Computed values

tetragonal RhPt2Al3 (No. 123) by DFT (LDA) -> volume 13.7 Å³/atom
monoclinic Be2ZnSe3 (No. 9), +3.6% (001) biaxial strain, out-of-plane dimension fixed by PET-OMat-S (machine-learned potential) -> energy relative to the unstrained cell 24.46 meV/atom, mean in-plane stress, positive in tension 5.189 GPa
CdZn2S3 (P63mc) by DFT-r2SCAN -> lowest optical phonon at the zone centre (negative if imaginary) 30.51 cm⁻¹, mean lattice thermal conductivity at 300 K 10.26 W/(m K), lattice thermal conductivity across the c axis at 300 K 11.11 W/(m K), mean lattice thermal conductivity at 300 K with a single isotope of each element 10.80 W/(m K)
Mg2HgZnS4 (P3m1), at 4 GPa by DFT-PBEsol (remark: without LO-TO splitting) -> highest zone-center phonon frequency 407 cm-1